DFT results

Ir<sub>5</sub>Ge<sub>7</sub> (I4mm), point defect Ge<sub>Ir</sub><sup>0</sup> (10-fold site), 36-atom cell, Ge-rich / MACE-MPA-0 (machine-learned potential) / energy of formation 0.58 eV
Ba<sub>2</sub>Au<sub>3</sub>Zn<sub>4</sub>Al (P-4m2), point defect V<sub>Al</sub><sup>0</sup>, 40-atom cell, from the pure elements / PET-OMat-S (machine-learned potential) / energy of formation 0.67 eV
HfCuAl5 (P4/mmm), neutral B interstitial, 28-atom cell, from the pure elements / r2SCAN-L (remark: doubtful: it includes the strain energy of another functional's geometry) / energy of formation 1.14 eV
Sr<sub>3</sub>NiAg (P-1), point defect Ag<sub>i</sub><sup>0</sup>, 30-atom cell, from the pure elements / PET-OMat-S (machine-learned potential) / energy of formation 0.08 eV
Mo<sub>2</sub>Cr<sub>3</sub>Fe (R-3m), point defect V<sub>Cr</sub><sup>0</sup>, 24-atom cell, from the pure elements / SevenNet-0 (machine-learned potential) / energy of formation 1.30 eV
ScCoCuSn (F-43m), point defect V<sub>Sc</sub><sup>0</sup>, 32-atom cell, from the pure elements / AM05 (remark: doubtful: it includes the strain energy of another functional's geometry) / energy of formation 1.33 eV
PtPd<sub>3</sub>Ni<sub>4</sub>Si<sub>8</sub> (Pm), point defect V<sub>Si</sub><sup>0</sup> (site 5 of 6), 32-atom cell, from the pure elements / OFR2 (remark: doubtful: it includes the strain energy of another functional's geometry) / energy of formation 1.26 eV
ordered PbS<sub>0.5</sub>Se<sub>0.5</sub> (Pm), point defect V<sub>S</sub><sup>0</sup> (site 2 of 3), 24-atom cell, from the pure elements / DFT-PBEsol / energy of formation 2.14 eV
Mg<sub>3</sub>Y<sub>3</sub>IrCuZn (P3), point defect Ir<sub>Mg</sub><sup>0</sup>, 27-atom cell, from the pure elements / r2SCAN+SOC (remark: doubtful: it includes the strain energy of another functional's geometry) / energy of formation -0.34 eV
BaIrRhO<sub>6</sub> (P312), point defect F<sub>i</sub><sup>0</sup>, 27-atom cell, from the pure elements / DFT-PBEsol / energy of formation -1.00 eV
BaPt<sub>2</sub>InSn (P-1), point defect Sn<sub>In</sub><sup>0</sup>, 30-atom cell, from the pure elements / MACE-MPA-0 (machine-learned potential) / energy of formation -0.22 eV
ordered BaPt<sub>3</sub>Sn<sub>0.5</sub>Ge<sub>0.5</sub> (C2/m), point defect Ge<sub>Pt</sub><sup>0</sup> (site 2 of 2), 30-atom cell, from the pure elements / PET-OMAD-S (machine-learned potential) / energy of formation 0.44 eV
La<sub>2</sub>AuCu<sub>2</sub> (P4/mbm), point defect Cu<sub>i</sub><sup>0</sup>, 30-atom cell, from the pure elements / mBEEF (remark: doubtful: it includes the strain energy of another functional's geometry) / energy of formation 0.51 eV
Sr2SnGe2 (P4/mbm), neutral Sr interstitial, 30-atom cell, from the pure elements / DFT-HSE06 (remark: doubtful: it includes the strain energy of another functional's geometry) / energy of formation 2.07 eV
Ca<sub>2</sub>Pd<sub>4</sub>InSb<sub>3</sub> (P-4m2), point defect In<sub>Sb</sub><sup>0</sup> (4-fold site), 30-atom cell, from the pure elements / r2SCAN+SOC (remark: doubtful: it includes the strain energy of another functional's geometry) / energy of formation -0.06 eV
SrRuZnP (P4/nmm), neutral Sr vacancy, 32-atom cell, from the pure elements / DFT-PBEsol / energy of formation 2.72 eV